When NdInO₃ (P6₃cm) is calculated with r2SCAN+rVV10 (remark: 4f moments left out), the magnetic moment is 0.00 μ_B/atom.

We ran HSE06+D3 on WSe₂ (P6₃/mmc) and found that its magnetic moment is 0.00 μ_B/atom.